Calculated properties

orthorhombic PdAs2 (palladium diarsenide) [Pnnm, orthorhombic], no spin; r²SCAN+rVV10; formation energy from the elements -0.33 eV per atom
tetragonal HfSc2Si [I41, tetragonal]; DFT (r2SCAN); formation energy from the elements -0.51 eV per atom